Compound  Symmetry  Functional  Result
Sr2MgCu3Ge4  P-4m2  r²SCAN  volume 19.5 Å3/atom
HfS4Tl4  P-1  r²SCAN+rVV10  electron DOS effective mass 1.0 m₀; CB effective density of states at 300 K 2.6e+19 per cm³; energy separation to the next conduction band 0.25 eV; hole eff. mass 1.8 m₀; hole DOS mass mdh 2.8 m₀; effective density of states at the valence band edge at 300 K 1.2e+20 per cm³
InPuBr5  P-1  HSE  calculated bandgap 0.43 eV
AlO12Pu3Rb2  R-3m  r²SCAN  ΔHf -2.58 eV/atom